DFT results

At the DFT-PBEsol level, PdCo2Pt5Ni2 (#10) shows a formation enthalpy of -0.07 eV atom⁻¹.
According to SOGGA11, Rh4NiPtAl6 (#12) has a formation enthalpy of -1.00 eV atom⁻¹.
At the SG4 level, AuIn3As2Se2 (#115) shows a formation enthalpy of -0.17 eV atom⁻¹.
At the DFT (r2SCAN) level, Cd2SnS3 (#15) shows a formation enthalpy of -0.63 eV atom⁻¹.
At the DFT (r2SCAN) level, YPt2Sn2 (#139) shows a formation enthalpy of -0.70 eV atom⁻¹.
According to DFT-PBEsol, Mg2Pb5S5Se2 (#160) has a formation enthalpy of -0.75 eV atom⁻¹.
According to vdW-DF2, RbNaRuF6 (#149) has a formation enthalpy of -2.57 eV atom⁻¹.
At the PET-OMAD-S (machine-learned potential) level, Ge2Sn9C5 (#160) shows a formation enthalpy of 0.74 eV atom⁻¹.
At the MS-PBEl level, Ga5PAs3Sb (#44) shows a formation enthalpy of -0.29 eV atom⁻¹.
According to DFT-PBEsol, Ta2InSe2S2 (Cc) (Cc order with 57% unlike pairs) has a formation enthalpy of -0.90 eV atom⁻¹.
According to MS-PBEl, Co3Sb (#221) has a formation enthalpy of 0.05 eV atom⁻¹.
At the DFT-PBEsol level, HgIn2PbI3Cl (#1) (P1 configuration, 40% heteroatomic pairs) shows a formation enthalpy of -0.63 eV atom⁻¹.